DFT results

bare RuAl(110), surface Al atom (bonded to 6 Ru and 3 Al, and to Ti of the adsorbate; level with the adsorbate-free surface's top heavy atom) beside intact adsorbed Ti(NMe2)4, coverage 1.00 per nm² | PBEsol ΔSCF on r²SCAN+rVV10 geometries (remark: its lab check passed, but had no case like this) | core-level Al 2p3/2 binding-energy shift (relative to the substrate's own line): 0.34 eV